Q: What does GGA-PBEsol give for AgHf2N3 (R-3m)?
A: The volume is 13 A^3/atom.

Task: estimate the HSE result for a neutral gallium monovacancy (site 4 of 5) in InGa5P6 (P1) (24-atom cell).
Answer: calculated largest energy gap near the Fermi level 1.011 eV, calculated energy gap between occupied and unoccupied states 0.000 eV, total magnetic moment per cell 1.006 μ_B and maximum spin magnetic moment on a single atom 0.189 μ_B